Computed values

Compound & Space group & System & Functional & Remark & Result \\
\hline
the gas-phase reaction Ni(dmamp)2 + HF → NiF(dmamp) + Hdmamp & - & dmamp: 1-dimethylamino-2-methyl-2-propoxo & PBE0-D3(BJ) & not checked against measurements; the saddle lies below the separated products; a ground state's spin is unsure; the reactants first form a complex; the products need a change of spin; the barrier from the reactants' complex may be much higher & ΔH^‡ at 298 K for one step, referenced to isolated reactants -35.4 kJ mol⁻¹; entropy change from separated reactants to the transition state of one step (298 K, 1 bar) -140 J/(mol K) \\
Ru(0001)-(2×2)-O (0.25 ML, hcp sites) & - & reaction H2 → H* + H* (on the surface's metal atoms), 1.01 nm² cell & optB88-vdW//r2SCAN+rVV10 & not checked against measurements & reaction energy from the separated reactants to the adsorbed products, with the surface annealed -0.55 eV \\
gaseous B(NMe3) & - & name: (trimethylamine)boron & ωB97M-V//ωB97X-D3(BJ) & - & change in cation energy upon geometry optimization from the neutral structure -0.21 eV \\
Ge(100)-(2×1), with one OH and one H on each dimer, and every OH on the same side of the row & - & band of the Si-O stretch of O bonded to Ge and Si (mixed with the Ge-O stretch of O bonded to Ge and Si; one mode per cell) at the reacting site after the step O-H* + SiMe3(NMe2) → O-SiMe3* + HNMe2, 1.3 nm² cell & PBEsol & the product may have lower forms & average interatomic distance in the bonds that stretch 1.681 angstrom \\
tetragonal Hf0.5Zr0.5O2:Ce (P42/nmc, Ce at 6.25% of cations) & - & stress-free, one quasi-random Hf15Zr15Ce2O64 cell & r2SCAN+rVV10 & - & volume per cation 33.68 Å^3 \\
gas-phase reaction La(NMe2)3 → La(NMe2)2 + NMe2 & - & - & PBE0-D3(BJ) & not checked against measurements & bond dissociation enthalpy (BDE) at 298 K 318.7 kJ mol⁻¹; entropy of reaction at 298 K and 1 bar 185 J/(mol K) \\
a 6-atom In cluster on bare monoclinic HfO2(-111) & - & lowest form found, unreacted with the surface & r2SCAN+rVV10 & this method missed its lab check; a larger cell may hold a lower, longer shape; the flat form isn't level & per-atom dissociation energy of the supported cluster into isolated adatoms 0.59 eV; binding energy of one atom to the rest of the adsorbed cluster, relative to an isolated adatom (positive if bound) 0.84 eV; per-atom atomisation energy of the adsorbed cluster into gas-phase atoms, leaving the clean slab 2.13 eV; fragmentation energy into adsorbed clusters of 4 and 2 atoms 1.29 eV; fragmentation energy into adsorbed clusters of 3 and 3 atoms 1.12 eV \\
dried a-SiO2 with strained, exposed Si sites and 1.4 free OH/nm² & - & reaction SiCl4 → SiCl3* + Cl* (opening one of the surface's Si-O bonds), 1.45 nm² cell, gas at 10 Pa & transition-state theory on rev-vdW-DF2//r2SCAN+rVV10 & this method missed its lab check on sticking probabilities; one patch of a glass that a learned potential made; the product can fall back, so it assumes a further step that takes 1 s; the slab has a lower form & log10 of the net rate per site in s⁻¹ at 150 °C, ignoring competing reactions -2.9; log10 of the net rate per site in s⁻¹ at 250 °C, ignoring competing reactions -2.4; log10 of the net rate per site in s⁻¹ at 350 °C, ignoring competing reactions -3.3; log10 of the net rate per site in s⁻¹ at 450 °C, ignoring competing reactions -4.6 \\
initially bare wurtzite ZnO(10-10), after adsorbing 8.9 HCl per nm² & - & removal of one surface atom as ZnCl2(g), 1.34 nm² cell & HSE06//r2SCAN+rVV10 & not checked against measurements; a rebuilt layer, which a real surface needn't reach; an upper bound & lowest removal energy found among the sites, with any ligands supplied by the surface 1.46 eV \\
amorphous In-Ga oxide (In:Ga = 1:1) & - & In atom (bonded to 6 O; 3.24 Å from the defect) at interstitial H (charge -1; as H on metal; nearest metals Ga at 1.6 Å, Ga at 2.0 Å, Ga at 2.8 Å, In at 3.2 Å and In at 3.2 Å) & LAK on r2SCAN geometries & such values missed their lab check, which had only other elements; a learned potential made the glass; usually not the lowest form at this charge & QCC C_Q for In-115 -241 MHz \\
CO2 adsorbate on IrSi(011) with Si termination, indexed with axes b < a < c & - & - & detailed balance with unit sticking on r2SCAN+rVV10//rev-vdW-DF2 & the same calculation in rev-vdW-DF2 missed its lab check on binding energies & log10(kd/s⁻¹) for desorption at 200 °C 3.6; log10(kd/s⁻¹) for desorption at 300 °C 5.8; log10(kd/s⁻¹) for desorption at 400 °C 7.3 \\
bare Mo(110) & - & C atom (in C3H7Si; bonded to 3 H and C) of reacted Si(nPr)Cl3 (split into C3H7Si (on Mo) and 3 × Cl (on Mo)), coverage 0.89 per nm² & PBEsol ΔSCF on r2SCAN+rVV10 geometries & not checked against measurements; other products may be lower; the hole is probably overscreened in this small cell; a charge-transfer final state, so the main line may lie higher & core-level C 1s binding-energy shift (relative to C bonded to 3 H and C in gaseous Si(nPr)Cl3, after adding the adsorbate-free surface's work function) -0.87 eV \\
amorphous InGaZnO4 & - & O atom (bonded to 2 In and 2 Ga; 3.09 Å from the defect) at an O vacancy holding one H (charge +1; as H on metal; the missing O was bonded to 3 In and 1 Zn; nearest metals In at 2.1 Å, In at 2.3 Å, In at 2.4 Å, Zn at 2.4 Å and Zn at 3.0 Å) & HSE06 on r2SCAN geometries & such values missed their lab check; a learned potential made the glass; the sign means little, as η is near 1 & ¹⁷O NMR quadrupolar coupling parameter C_Q 2.03 MHz \\
the reaction Ni(CH2CHCH2)(CH2CCH2)* → Ni(CH2CHCH2)* + CH2CCH2* on Si-terminated NiSi2(111) & - & - & optB88-vdW//rev-vdW-DF2 & this method puts whole depositions too far uphill & surface reaction energy ΔE, each adsorbate in its own cell -0.49 eV \\
Ru2Al3 & I4/mmm & Os2Al3-type structure, in tension along [001], other stresses relaxed & r2SCAN & - & Ru-Al bond length (most elongated bond of this type) under a tensile strain of 0% 2.854 angstrom; Ru-Al bond length (most elongated bond of this type) under a tensile strain of 1% 2.897 angstrom; Ru-Al bond length (most elongated bond of this type) under a tensile strain of 2.5% 2.963 angstrom; Ru-Al bond length (most elongated bond of this type) under a tensile strain of 5% 3.081 angstrom; Ru-Al bond length (most elongated bond of this type) under a tensile strain of 7.5% 3.206 angstrom; Ru-Al bond length (most elongated bond of this type) under a tensile strain of 10% 3.335 angstrom \\
Ni2ZnGe & Fm-3m & - & RPBE & - & unit-cell parameter a 5.875 angstrom \\
gas-phase dissociative electron attachment e⁻ + Sb(iPr)Cl2 → SbCl2 + iPr⁻ & - & - & r2SCAN-D4//ωB97X-D3(BJ) & not checked against measurements & thermodynamic threshold (T = 0 K) 2.45 eV \\
clean Pt(111) surface & - & C atom (in C10H9Ru; bonded to 2 C and Ru, and to Pt of the surface) of the adsorbed product of the step RuCp2 → C10H9Ru* + H* (RuCp2 dissociates at a C-H bond of a ring), coverage 0.94 per nm² & PBEsol ΔSCF on r2SCAN+rVV10 geometries & not checked against measurements; the program warned about the relaxation's electronic state; the product may have lower forms & C 1s core-level shift relative to C bonded to H, 2 C and Ru in gas-phase RuCp2 (adsorbate-free surface's work function added) 0.08 eV \\
SiH2OC(CH3)(CHC(CH3)(O)) adsorbed on Ni/Si-terminated NiSi(010) (axes b < a < c) & - & - & RPBE//rev-vdW-DF2 & the same calculation in rev-vdW-DF2 missed its lab check; some starts fell apart, so it may be short-lived & formation energy relative to CH4(g), H2O(g), SiH4(g) and H2(g) 4.83 eV \\
gaseous (3-dimethylaminopropyl)dimethylindium (InMe2(dmp)) & - & In atom (bonded to 3 C and N), isolated molecule & r2SCAN ΔSCF on r2SCAN+rVV10 geometries & its lab check passed, but lacked some of these elements & ΔCEBE(In 3d5/2) relative to In bonded to 3 C in gas-phase InMe3 -1.33 eV; initial-state part of the In 3d5/2 shift (relative to In bonded to 3 C in gaseous InMe3) -0.98 eV; final-state (screening) part of the In 3d5/2 shift (relative to In bonded to 3 C in gaseous InMe3) -0.35 eV \\
Si (silicon) & - & Sn-vacancy complex, charge 0, spin 1, about D3d symmetry, nucleus: Si with 4 Si at 2.35 to 2.36 Å, 3.89 Å from the atom with the most spin, mean of 12 alike & PBEsol on HSE06 geometries & the ground state is unsure & atomic spin population (Voronoi partitioning) 0.019 electrons \\
AlN (aluminum nitride) & - & Mn substitutional on Al, in its lowest form at each charge & r2SCAN & not checked against measurements & P_min (q = -1, EF at VBM), lowest principal value of the elastic dipole tensor Pij (P > 0 for expansion) 1.8 eV; median eigenvalue of Pij for q = -1 and EF = Ev (positive = lattice expansion) 11.2 eV; largest principal value of the elastic dipole tensor in charge state -1 with the Fermi level at the VBM (positive for lattice expansion) 11.2 eV \\
rutile SnO2 & P42/mnm & interstitial Mg & DD-RSH-CAM & a further charge may be stable; a lower state may be missing; this method missed its lab check & most positive thermodynamically stable charge state 2 e; lowest stable charge state 0.00 e \\
reaction Ru(C6H6)* → Ru(cyclo[CCHCHCHCHCH])* + H* on Ru/Si-terminated CsCl-type RuSi(110) & - & - & optB88-vdW//rev-vdW-DF2 & this method puts whole depositions too far uphill & surface reaction energy ΔE, each adsorbate in its own cell 1.44 eV \\
CuAu-type MgIn & - & (111) top surface, current in that plane and perpendicular to [1-10], single crystal with fully diffuse surfaces & r2SCAN + a Boltzmann size-effect model & not checked against measurements; its bulk resistivity comes from a calculation that missed its lab check & electrical resistivity at T = 295 K for a square cross-section interconnect line with 5 nm width 20.9 μΩ·cm; electrical resistivity at T = 295 K for a square cross-section interconnect line with 10 nm width 13.5 μΩ·cm; electrical resistivity at T = 295 K for a square cross-section interconnect line with 20 nm width 9.69 μΩ·cm \\
dissociation of cyclo[CH2CH2CH2CH2CH2CH]* into cyclo[CH2CH2CH2CH2CHCH]* and H* on Si-terminated C54-TiSi2(111) & - & - & rev-vdW-DF2 & this method missed its lab check & activation barrier relative to the adsorbed reactant 1.37 eV \\
reaction FeBr(CO)3(g) + e⁻ → FeBr(CO)2(g) + CO⁺(g) + 2e⁻ & - & - & B2GP-PLYP-D3(BJ)//ωB97X-D3(BJ) & not checked against measurements; a ground state's spin is unsure; spin-contaminated & thermodynamic threshold (T = 0 K) 15.50 eV \\
bare (100) face of TiN & - & reaction Mo(PhEt)2 → C16H19Mo* + H* (by C-H scission, on the surface's metal atoms; Mo(PhEt)2 = bis(ethylbenzene)molybdenum) at a full inhibitor layer of aniline (bound by aniline → C6H6N* + ½ H2; 4.5 per nm²), less one molecule per cell,, 1.78 nm² cell & r2SCAN+rVV10 & other bonds change too & TS bond length of the reacting C–H pair 1.53 angstrom; TS bond length of the reacting H–Ti pair 2.58 angstrom; TS bond length of the reacting C–Ti pair 2.53 angstrom \\
O vacancy holding one H in amorphous Ga-Zn oxide (Ga:Zn = 1:5) & - & mean over sites & r2SCAN & a learned potential made the glass; not checked against measurements; the RPA puts such levels lower in energy; some of its traps are shallow in r2SCAN, and may ionise in a larger cell & Ec − ε(+/−) -0.80 eV; (+1/-1) charge transition level below the conduction band minimum, after any downhill hop in each charge state -0.87 eV \\
clean distorted cubic TaN(100) surface with an adsorbed Pt_5 cluster & - & lowest form found, unreacted with the surface & RPBE & the same calculation in r2SCAN+rVV10 missed its lab check; rests on an intact structure that is metastable against reacting with the surface; a soft, vacancy-free slab, unlike the real crystal & binding energy of one atom to the rest of the adsorbed cluster, relative to an isolated adatom (positive if bound) 0.77 eV; fragmentation energy into adsorbed clusters of 3 and 2 atoms 1.08 eV \\
CHC* → CH* + C* on Ni(111) & - & - & optB88-vdW//rev-vdW-DF2 & not checked against measurements & surface reaction energy ΔE, each adsorbate in its own cell 0.42 eV \\
hydrogen interstitial close to the amorphous Al2O3/amorphous In3GaZn2O8 interface & - & 0.5 Å into the amorphous In3GaZn2O8 from interface 1, bonded to 1 O at charge +1, bonded to 1 Ga + 1 Zn at charge -1 & HSE06 & one site in one model & net spin magnetic moment in charge state +1 0.00 μB; nearest-neighbor distance of the H atom, to O, charge state +1 0.988 angstrom; partial charge of the hydrogen atom from intrinsic atomic orbitals, charge state +1 0.37 e \\